DFT results

| Crystal | Symmetry | Case | Functional | Remark | Result |
|---|---|---|---|---|---|
| amorphous InGaZnO4 | - | metal with a share of the trapped electrons at an O vacancy holding one H (charge -1; with two electrons trapped on metals) | HSE06 on r²SCAN geometries | such values missed their lab check, which had only other elements; a learned potential made the glass; most sites may ionize in a larger cell; some sites aren't minima in HSE06; some sites include a lasting rearrangement of the glass; most sites are probably less stable than at charge +1 | mean abs(C_Q) of ¹¹⁵In over 50 sites where the atom is In 293 MHz; ¹¹⁵In C_Q magnitude (min. of 50 In sites) 83 MHz; largest absolute ¹¹⁵In quadrupole coupling constant C_Q among 50 sites where the atom is In 548 MHz; site-to-site variation in the absolute ¹¹⁵In quadrupole coupling constant C_Q (1σ, 50 indium sites) 105 MHz; mean absolute ¹¹⁵In NQCC (C_Q) for the 14 sites with 3 O in the first coordination shell 369 MHz; mean absolute ¹¹⁵In NQCC (C_Q) for the 22 sites with 4 O in the first coordination shell 268 MHz |
| (110) surface of silicon with every outermost atom terminated by a single hydrogen atom | - | etch step (*Si)(*SiH)Si(OH)2 + H2O(g) → (*Si)Si(OH)3 + *SiH2 (H2O breaking the Si-Si chain bond; once the site has reacted with 1 H2O), computational cell spanning 1.25 nm² in the surface plane | rev-vdW-DF2//r²SCAN+rVV10 | not checked against measurements | adsorption energy E<sub>ads</sub> before reaction (negative = exothermic) -0.47 eV; reaction energy ΔE<sub>r</sub> (product relative to isolated reactants) -0.21 eV |
| first transition structure in the reaction where HF cleaves the Si–N bond of SiF<sub>3</sub>–N(SiH<sub>3</sub>)<sub>2</sub> (a molecular model of silicon nitride) in water | - | no further explicit waters, etchant at 1 mol/L, associative path; at this point: Si-F forms and H transfer | ωB97M-V/SMD//B3LYP-D4 | - | bond order (Wiberg) of the Si–N linkage to the departing fragment 0.65; intrinsic atomic orbital (IAO) charge on the Si center 2.07 e; IAO atomic charge on the departing N atom -1.21 e; bond order (Wiberg) of the nascent Si–F bond 0.18 |
| wurtzite ZnO | P63mc | Ni on Zn's site, charge 0, spin 1, about Cs symmetry, nucleus: Ni with 4 O at 1.96 to 1.99 Å, part of the defect and with the most spin | HSE06 hybrid DFT | - | net spin within the atom's Voronoi cell 1.790 electrons; PAW-sphere s spin population of the atom 0.006 electrons; spin-up minus spin-down p occupation in the atom's PAW sphere 0.017 electrons; d-orbital spin population in the atom's PAW sphere 1.712 electrons |